Computed values

When a Pb2O3(001) slab (Pnma, orthorhombic) (thickness t = 11.7 Å) is calculated with DFT (PBEsol) (remark: doubtful: the cells may differ in a second way, such as a distortion that only some of them made, so their differences needn't come from the stated change), the electron affinity is 4.1 eV.
When a SnRuCe(001) slab (C2/m, monoclinic) (thickness t = 19.2 Å) is calculated with MGGAC (remark: doubtful: the average over energy may be far from the value at the Fermi level itself, and can even change the other way), the density of states within about 0.2 eV of the Fermi level is 0.802 states/eV per atom.
We ran DFT-LDA on a ZnTaTiC(11-20) slab (R3m, rhombohedral) (thickness t = 9.2 Å) (remark: doubtful: it includes the strain energy of another functional's geometry) and found that its surface energy is 2.5 J/m².
We ran hybrid DFT (HSE06) on a V2TiBaO8(10-10) slab (P-3m1, trigonal) (thickness t = 14.3 Å) and found that its mean distance to the nearest neighbour is 1.761 Å, its distance between the film's outermost nuclei is 13.27 Å and its shortest distance between two atoms is 1.553 Å.
When Zn_Ga (site 2 of 2) in ordered In0.2Ga0.8As0.4Sb0.6 (F222, orthorhombic) (site fraction 1/12) is calculated with DFT (r2SCAN), the lattice constant a is 6.005 Å, the lattice constant b is 6.001 Å, the lattice constant c is 30.41 Å, the mean distance from the doped site to its 4 nearest neighbours is 2.551 Å and the change in volume per atom is -0.382 %.
We ran DFT (r2SCAN) on O_i× in ordered SnS0.2Te0.8 (C2/m, monoclinic) (30-atom supercell) and found that its largest shift of a host atom is 0.608 Å.
When TaZr3Y3N8 (R-3m, rhombohedral) is calculated with hybrid DFT (HSE06), the density of states within about 0.4 eV of the Fermi level is 0.136 states/eV per atom.
When V_Mn× in Al5Mn (P-62m, hexagonal) (36-atom supercell, Mn-rich conditions) is calculated with PET-OMat-S (machine-learned potential), the formation energy is 2.3 eV.